Calculated properties

| formula | space group | method | result |
|---|---|---|---|
| NiAuIn2 | P-3m1 | r²SCAN | crystal density 10.24 g/cm^3; energy above the lowest-energy combination of other phases 22 meV per atom; cohesion energy 3.44 eV per atom; DOS at the Fermi level 0.40 per eV per atom |
| Bi2NbBr2 | I4/mmm, #139 | GGA-PBE | crystal density 5.62 g/cm^3; cohesion energy 3.35 eV per atom |